Calculated properties

Crystal	Space group	Method	V/N [Å3/atom]
BiLa4Te3	Cmmm	PET-MAD-S 1.6 (machine-learned potential)	34